1. Al1 Au1 Se2 (R3̄m): GGA-PBEsol bulk modulus 68 GPa